At the transition-state theory on RPBE//r2SCAN+rVV10 level, the etch step (*O)3Si(OH) + HF(g) + NH3(g) → (*O)3SiF + H2O(g) + NH3(g) (HF replacing OH, with NH3 as the proton's relay) on amorphous SiO2 with an OH coverage of 4.1 nm⁻² (at one SiO₄ unit with initial-state Si–O distances of 1.60, 1.63, 1.64 and 1.64 Å, lateral cell area 1.45 nm²) (remark: r2SCAN+rVV10 missed its lab check on barriers; a higher saddle may lie on the way; one patch of a glass that a learned potential made; one site of one small amorphous model; the products lie above the transition state; the surface is metastable, as it has a lower form) shows a log10 k (k in s⁻¹) at 25 °C, starting from the adsorbed state of -3.8, a log10 k (k in s⁻¹) at 250 °C, starting from the adsorbed state of 3.2 and a log10 k (k in s⁻¹) at 600 °C, starting from the adsorbed state of 7.0. According to transition-state theory on HSE06-D3(BJ)//r2SCAN+rVV10 with a ωB97M-V cluster correction, the reaction SiH3CH3(g) → SiH2CH3* + H* (dissociative adsorption) at the two atoms of one dimer (bare Si and bare Si) on otherwise H-covered Si(001)-2×1 (2.36 nm² cell) (remark: r2SCAN+rVV10 missed its lab check on barriers) has a log10 k (s⁻¹) for barrier crossing from the adsorbed state, 800 °C of 10.4 and a log10 k (s⁻¹) for barrier crossing from the adsorbed state, 1000 °C of 10.6. At the transition-state theory on r2SCAN+rVV10 level, the etch step (*Ge)(*GeH)(*Si)SiH + HF(g) + HF(g) → (*Ge)(*GeH)(*Si)SiF + HF(g) + H2(g) (HF replacing H, with a second HF as the proton's relay) on 2×1-reconstructed Si0.5Ge0.5(100) surface, one H per dimer atom (initial Si site coordination: 1 H at 1.49 Å + 1 Si at 2.36 Å + 2 Ge at 2.40/2.45 Å, A_cell = 1.22 nm²) (remark: this method missed its lab check on barriers; one random arrangement of the alloy) shows a log10 k (k in s⁻¹) at 25 °C, starting from the adsorbed state of -5.5, a log10 k (k in s⁻¹) at 250 °C, starting from the adsorbed state of 1.7 and a log10 k (k in s⁻¹) at 600 °C, starting from the adsorbed state of 5.5.